First-principles data

Ba1 O6 Rh1 Ta1 (P312, trigonal) by r2SCAN -> elastic constant C44 29.99 GPa, maximum spin magnetic moment on a single atom 1.097 Bohr magnetons, Voigt-Reuss-Hill Poisson ratio ν_VRH 0.342, polycrystalline longitudinal sound velocity 4.758 km/s, speed of sound (shear waves, polycrystal) 2.331 km/s, θD from elastic constants 313.2 K
Al1 As6 B1 Ga4 (P3m1, trigonal), using the Ga4AlBP6 cell parameters by PET-OMat-S (machine-learned potential) -> elastic constant C44 30.89 GPa, Voigt-Reuss-Hill Poisson ratio ν_VRH 0.350, polycrystalline longitudinal sound velocity 5.621 km/s, speed of sound (shear waves, polycrystal) 2.696 km/s, θD from elastic constants 336.6 K
Co2 Ir1 Ni1 (P4/mmm, tetragonal) by MACE-MPA-0 (machine-learned potential) -> elastic constant C44 151.9 GPa, Voigt-Reuss-Hill Poisson ratio ν_VRH 0.268, polycrystalline longitudinal sound velocity 5.588 km/s, speed of sound (shear waves, polycrystal) 3.145 km/s, θD from elastic constants 455.1 K
Al3 Au1 Nb2 (R-3m, rhombohedral), using the Nb2NiAl3 cell parameters by r2SCAN -> elastic constant C44 146.7 GPa, Voigt-Reuss-Hill Poisson ratio ν_VRH 0.241, polycrystalline longitudinal sound velocity 6.988 km/s, speed of sound (shear waves, polycrystal) 4.085 km/s, θD from elastic constants 549.1 K